According to r²SCANh, triclinic RbAs₃O₄Cl₂ [P1] has a magnetization M of 0.0 Bohr magnetons per atom. At the DFT-r2SCAN level, hexagonal Co₉U₄Ce₂B₄ [P6/mmm] shows a magnetization M of 0.2 Bohr magnetons per atom. According to r²SCAN+U, orthorhombic NaFeTeO₅H₂ [Ima2] has a magnetization M of 0.0 Bohr magnetons per atom. At the DFT-PBE level, rhombohedral MnAg₂TeO₆ [R3̄] shows a magnetization M of 0.3 Bohr magnetons per atom.